Computed values

clean β-Ga2O3(010) surface, surface Ga atom (bonded to 4 O; 0.7 Å below the adsorbate-free surface's top heavy atom) beside intact adsorbed MoF6, coverage 0.73 per nm²; HSE06 ΔSCF on r²SCAN+rVV10 geometries (remark: its lab check passed, but had no case like this; the surface is metastable, as it has a lower form; partly dissociated, with a bond stretched by over 18%; at best metastable, as a reacted form is lower; a bond of the surface opens); core-level Ga 2p3/2 binding-energy shift (relative to the substrate's own line): 0.50 eV